Simulation summary

Q: What does r²SCAN give for Hf2CN (R-3m)?
A: The vibrational free energy (50 K) is 64 meV/atom, the vibrational free energy (100 K) is 62 meV/atom, the vibrational free energy (200 K) is 51 meV/atom, the vibrational free energy (298 K) is 33 meV/atom, the vibrational free energy (600 K) is -58 meV/atom and the vibrational free energy (1000 K) is -235 meV/atom.

Task: estimate the r²SCAN+U result for 3R-silver ferrite.
Answer: rms displacement at 298 K (Ag, c) 0.072 Å, rms displacement at 298 K (Ag, perpendicular to c) 0.106 Å, rms displacement at 298 K (Fe, c) 0.085 Å, rms displacement at 298 K (Fe, perpendicular to c) 0.068 Å, rms displacement at 298 K (O, c) 0.076 Å and rms displacement at 298 K (O, perpendicular to c) 0.079 Å